Computed values

According to r²SCAN+rVV10, the (100) surface of KNaCdSnS4 in I-4 (10.5 Å film) has an electron affinity of 4.00 eV.
At the PBEsol level, Rh3 Sc2 Sn2 in Cm shows a density of states within about 0.4 eV of the Fermi level of 0.437 states/eV per atom.
At the optPBE-vdW level, an As_{Si} center (site 3 of 3) in Ca2 Pt3 Rh1 Si4 in C222 (1 in 12) (remark: doubtful: it includes the strain energy of another functional's geometry) shows a substitution energy of 0.48 eV.
According to PBEsol, Co1 Cu2 Ni3 in P4mm has a net moment of 0.49 μB/atom.
According to r2SCAN, a neutral C_{i} center in Co1 In1 Zn1 Zr1 in F-43m (32-atom cell) has a largest shift of a host atom of 0.332 Å.
At the HSE06 level, Al1 Ti1 in P3m1 shows a density of states within about 0.4 eV of the Fermi level of 0.644 states/eV per atom.
According to r2SCAN, a neutral As_{Al} center (next to 2 As and 2 Sb) in Al4 As3 In4 Sb5 in Fmm2 (32-atom cell) has a mean outward shift of the defect site's first shell of neighbours of 0.113 Å and a largest shift of a host atom of 0.170 Å.
According to r2SCAN, C substituting for N (site 3 of 8) in InGa4Al3N8 in Pm (1 in 16) has a substitution energy of 3.96 eV.
At the r2SCAN level, K1 P1 Pb1 in P63mc shows an energy of formation of -0.41 eV/atom.
According to PBEsol, a neutral V_{Al} center (site 2 of 2) in Al2 In1 N5 Sc2 in Imm2 (50-atom cell) (remark: doubtful: the moment doesn't fit the electron count, so bands are partly filled on this k-mesh) has a net spin moment of the cell of 1.255 μB and a largest spin moment on one atom of 0.188 μB.
According to r2SCAN, a neutral v_{Au} center in Au1 V5 in Cmmm (24-atom cell, Au-rich) has a defect formation energy of 2.53 eV.
According to r²SCAN+SOC, Bi substituting for Sb in Ca5Sb3 in P63/mcm (1 in 12) has a density of states within about 0.4 eV of the Fermi level of 0.264 states/eV per atom.